Simulation summary

According to GFN1-xTB (tight binding), Ge3C in P3m1 has a second-order elastic constant C44 of 35.92 GPa.